Simulation summary

tetragonal SrTiO3 in I4/mcm, Al on Ti's site next to a vacancy of O, charge +2, spin 1/2, on the O site with 4 Sr and 2 Ti at a mean 2.49 Å, about C1 symmetry, nucleus: Sr with 12 O at 2.65 to 2.91 Å, 2.79 Å from the atom with the most spin
functional: DD-PBE0 on HSE06 geometries
remark: some of the distortion may be the host's own
electric quadrupole coupling constant of strontium-87: -13.4 MHz
integrated spin magnetization in the atom's Voronoi volume: -0.005 electrons